Crystal & Symmetry & Method & Bulk modulus [GPa] \\
\hline
Ca$_2$LaNiPt$_8$ & No. 166 & r2SCAN & 158 \\
ZrMoN$_2$ & No. 62 & r2SCAN & 291 \\
LaFeRuP$_2$ & No. 119 & r2SCAN & 104 \\
Hf$_3$NbFe$_4$ & No. 123 & r2SCAN & 163 \\
Ca$_8$Fe$_3$N$_8$ & No. 12 & r2SCAN & 83 \\
MgPtIn & No. 216 & r2SCAN & 93 \\
NH$_4$H$_2$PO$_3$ & No. 14 & r2SCAN+rVV10 & 20 \\
Ca$_3$RhZn & No. 59 & r2SCAN & 32 \\